formula; symmetry; method; magnetocrystalline anisotropy K [MJ/m³]; MAE [meV per magnetic atom]
L12 Mn3Sb; Pm-3m; r2SCAN + spin-orbit coupling; -0.21; -0.028